Computed values

formula	space group	system	functional	result
Pd2CuZn6	P-62m	-	r²SCAN	D(E) averaged from about 0.2 eV below to about 0.2 eV above EF 0.245 states/eV per atom
CaScZn4	F-43m	-	AM05	D(E) averaged from about 0.2 eV below to about 0.2 eV above EF 0.494 states/eV per atom
orthorhombic VAu	No. 51	keeping the VPt lattice	LDA	D(E) averaged from about 0.2 eV below to about 0.2 eV above EF 0.987 states/eV per atom; mean magnitude of the group velocity on the Fermi surface 2.778 10⁵ m/s
ZrIrRhIn	I-4m2	-	PBEsol	D(E) averaged from about 0.2 eV below to about 0.2 eV above EF 0.270 states/eV per atom; mean magnitude of the group velocity on the Fermi surface 7.153 10⁵ m/s; polycrystalline shear modulus in the Voigt-Reuss-Hill approximation 87.01 GPa; Hill-averaged Young's modulus 228.2 GPa; c11 279.3 GPa; c12 149.2 GPa
cubic NbNi2Sn	No. 225	-	PBEsol+SOC	D(E) averaged from about 0.2 eV below to about 0.2 eV above EF 0.601 states/eV per atom
orthorhombic TaTiVSi6	No. 42	-	N12	D(E) averaged from about 0.2 eV below to about 0.2 eV above EF 0.461 states/eV per atom
tetragonal AuSn	No. 139	-	HSE06	D(E) averaged from about 0.2 eV below to about 0.2 eV above EF 0.408 states/eV per atom
Ti4RhPd	P4/mmm	-2% biaxial strain in the (001) plane	SCAN	D(E) averaged from about 0.2 eV below to about 0.2 eV above EF 0.585 states/eV per atom